Computed values

r²SCAN run on tetragonal Fe1 Ga5 U1 in P4/mmm, No. 123 finished: maximum local magnetic moment = 2.26 μ_B, magnetisation μ_0M = 0.00 T, abs((N_↑ − N_↓)/(N_↑ + N_↓)) at E_F = 0.0 %, FM stabilisation energy against the most favourable competing order = -215 meV per magnetic atom
r²SCAN run on monoclinic K1 La1 O4 Tc1 in C2/m, No. 12 finished: maximum local magnetic moment = 1.46 μ_B, magnetisation μ_0M = 0.00 T